Within r2SCAN, an In atom (neighbours O at 2.07, 2.11, 2.15, 2.15 and 2.16 Å; nearest metal Ga at 3.03 Å; 2.21 Å from the defect) at an O vacancy (charge +2; the missing O was bonded to 4 In; nearest metals In at 2.2 Å, In at 2.4 Å, In at 2.6 Å, In at 2.7 Å and In at 3.5 Å) in amorphous In-Ga oxide (In:Ga = 2:1) (remark: such values missed their lab check, which had only other elements; a learned potential made the glass) is found to have an indium-115 quadrupolar coupling C_Q of 279 MHz and an asymmetry parameter of the nuclear quadrupole interaction of 0.66. Within r2SCAN, an In atom (neighbours O at 2.06, 2.13, 2.25 and 2.54 Å; H at 1.71 Å; nearest metal Zn at 3.05 Å; 1.71 Å from the defect) at an O vacancy with one H 2.8 Å away (charge -1; as H on metal; the missing O was bonded to 4 In; the metals nearest to the vacant site are In at 1.7 Å, In at 2.0 Å, In at 2.2 Å, In at 2.4 Å and Ga at 3.4 Å) in amorphous mixed oxide of indium, gallium and zinc in the atomic proportions 3:2:1 (remark: such values missed their lab check, which had only other elements; a learned potential made the glass; it may ionize in a larger cell; metals trap two of the electrons, and in HSE06 such forms are almost never as stable as charge +1) is found to have an indium-115 quadrupolar coupling C_Q of -525 MHz and an asymmetry parameter of the nuclear quadrupole interaction of 0.36. An In atom (bonded to 5 O; 3.22 Å from the defect) at an O vacancy holding one H (charge +1; as H on metal; the missing O was bonded to 2 In and 1 Zn; nearest metals Zn at 1.9 Å, In at 2.2 Å, In at 2.5 Å, Zn at 3.2 Å and In at 3.2 Å) in amorphous In-Zn-O with In:Zn = 5:1 was studied in r2SCAN (remark: such values missed their lab check, which had only other elements; a learned potential made the glass), where its indium-115 quadrupolar coupling C_Q equals 292 MHz and its asymmetry parameter of the nuclear quadrupole interaction equals 0.69. An In atom (bonded to 5 O; to 6 O without the defect; 2.51 Å from the defect) at an O vacancy holding one H (charge +1; as H on metal; the missing O was bonded to 4 In and 1 Zn; nearest metals Zn at 2.1 Å, In at 2.3 Å, In at 2.3 Å, In at 2.5 Å and In at 2.7 Å) in amorphous In-Zn-O with In:Zn = 2:1 was studied in LAK on r²SCAN geometries (remark: such values missed their lab check, which had only other elements; a learned potential made the glass), where its indium-115 quadrupolar coupling C_Q equals -282 MHz.